Calculated properties

r2SCAN run on Be6Ni21Nb2 [Fm-3m] finished: density = 8.20 g/cm^3, ΔE vs. competing phases = 104 meV/atom, E_coh = 4.76 eV atom⁻¹, total DOS at the Fermi energy = 0.53 per eV per atom
PBE run on PdMgTe [F-43m] finished: density = 6.51 g/cm^3, ΔE vs. competing phases = -11 meV/atom, E_coh = 3.22 eV atom⁻¹, total DOS at the Fermi energy = 0.07 per eV per atom
r²SCAN+U run on MnCoO2 [Pna2_1] finished: density = 4.80 g/cm^3, ΔE vs. competing phases = 13 meV/atom
r2SCAN run on Pd2TmSi [Pnma] finished: density = 9.99 g/cm^3, ΔE vs. competing phases = -9 meV/atom, total DOS at the Fermi energy = 0.32 per eV per atom